- 4H-SiC, substitutional silver impurity at the silicon site, 4H polytype, charge -2, spin 1/2, on the hexagonal site of Si, about C1 symmetry, nucleus: Si with 4 C at 1.83 to 1.90 Å, 4.94 Å from the atom with the most spin: PBEsol on HSE06 geometries atomic spin population (Voronoi partitioning) 0.020 electrons
- m-HfO2, hydrogen interstitial adjacent to a substitutional niobium impurity at the hafnium site, charge -1, spin 1/2, about C1 symmetry, nucleus: Hf with 7 O at 2.01 to 2.27 Å, 3.9 Å from the atom with the most spin: DD-PBE0 on HSE06 geometries atomic spin population (Voronoi partitioning) 0.005 electrons
- Si, cobalt interstitial adjacent to substitutional tin, charge +1, spin 1, about C2v symmetry, nucleus: Si with 4 Si at 2.35 to 2.36 Å, 4.53 Å from the atom with the most spin, mean of 4 alike: HSE atomic spin population (Voronoi partitioning) 0.007 electrons, PAW-sphere s spin population of the atom 0.001 electrons, atomic p spin population ρ_p (PAW sphere) 0.003 electrons
- zinc-blende SiGe, vanadium interstitial, an ordered alloy, charge +1, spin 2, about Td symmetry, nucleus: Si with 4 Ge at 2.40 Å, 4.62 Å from the atom with the most spin, mean of 12 alike: r²SCAN on HSE06 geometries (remark: the ground state is unsure; a mean over unlike nuclei or directions) atomic spin population (Voronoi partitioning) 0.004 electrons
- monoclinic ZrO2 (P21/c), substitutional yttrium impurity at the zirconium site adjacent to a substitutional nitrogen impurity at the oxygen site, charge +1, spin 1/2, on the O site with 3 Zr at a mean 2.09 Å, about C1 symmetry, nucleus: Y with 6 O at 2.17 to 2.32 Å and 1 N at 3.02 Å, part of the defect, 3.02 Å from the atom with the most spin: DD-PBE0 on HSE06 geometries atomic spin population (Voronoi partitioning) 0.000 electrons
- GaP, substitutional arsenic impurity at the gallium site, charge -1, spin 1/2, about C3v symmetry, nucleus: Ga with 4 P at 2.35 to 2.36 Å, 6.97 Å from the atom with the most spin, mean of 3 alike: PBEsol on HSE06 geometries (remark: a mean over unlike nuclei or directions) atomic spin population (Voronoi partitioning) 0.007 electrons